First-principles data

4H-SiC [P63mc], Li on C's site, 4H polytype, quasi-cubic (k) C site, charge -1, Li relaxed off the site, like an interstitial beside a vacancy, no free-carrier scattering, 1e20 defects/cm³
functional: r2SCAN + T-matrix and Boltzmann transport
remark: this method missed its lab check on dopants that give free carriers
average phonon-defect scattering rate at 2 THz due to the mass difference only: 0.0023 ns⁻¹
average phonon-defect scattering rate at 3 THz due to the mass difference only: 0.011 ns⁻¹
average phonon-defect scattering rate at 4 THz due to the mass difference only: 0.036 ns⁻¹
average phonon-defect scattering rate at 6 THz due to the mass difference only: 0.19 ns⁻¹
average phonon-defect scattering rate at 8 THz due to the mass difference only: 0.71 ns⁻¹
average phonon-defect scattering rate at 12 THz due to the mass difference only: 1.4 ns⁻¹